Computed values

ordered Mg0.8Hg0.2O (space group C2/m, #12) by DFT (r2SCAN) => formation energy -2.38 eV per atom
Ga2AlNP2 (space group I-4m2, #119) by DFT (r2SCAN) => volume 17.0 Å³ per atom
ordered CdSn0.5Si0.5P2 (space group I-4, #82) by DFT (r2SCAN) (remark: without LO-TO splitting) => highest zone-center phonon 455 cm⁻¹
Pb2ZnSSe2 (space group P3m1) by DFT (r2SCAN) => volume 31.1 Å³ per atom
LaNbSe4 (space group I41/a, #88) by evGW@r²SCAN => theoretical smallest direct gap 2.078 eV
Ag2B (space group P63/mmc, #194) by hybrid DFT (HSE06) => theoretical band gap 0.00 eV
ZrSn2O6 (space group P-31m) by DFT-PBEsol (remark: doubtful) => hole mass (harmonic mean over directions) 1.262 m_e
TiNbMoGe (space group P4mm, #99) by hybrid DFT (HSE06) => formation energy -0.39 eV per atom
YInO3 (space group Pna21) by DFT-PBEsol => bulk modulus 149 GPa
ScZrRu2 (space group Fm-3m) by DFT-PBEsol => theoretical band gap 0.00 eV
TiAuGa (space group F-43m, #216), lattice fixed to that of HfAuGa by PET-OMAD-S (machine-learned potential) (remark: without LO-TO splitting) => highest zone-center phonon 193 cm⁻¹
Rh2O3(II)-type In2O3, (010)-plane biaxial strain: -1.5% by hybrid DFT (HSE06) => theoretical band gap 2.60 eV; vs expt.: unstrained In2O3 (Ia-3): band gap = 2.6 eV
Ca4PI5 (space group C2/m, #12) by PET-OMat-S (machine-learned potential) => shear modulus (Hill average) 11.74 GPa, Young's modulus (Hill average) 28.73 GPa, Poisson's ratio (Hill average) 0.223, longitudinal speed of sound in a polycrystal 2.973 km/s, transverse speed of sound in a polycrystal 1.775 km/s, elastic Debye temperature 175.8 K
B5N2P2As (space group Imm2, #44) by DFT-PBEsol => formation energy -0.25 eV per atom
BaCu2As2 (space group P4/mmm, #123) by vdW-DF2 (remark: without LO-TO splitting) => highest zone-center phonon 168 cm⁻¹
SrPdO3 (space group C2/m, #12), lattice fixed to that of BaPdO3 by DFT (r2SCAN) => theoretical smallest direct gap 1.949 eV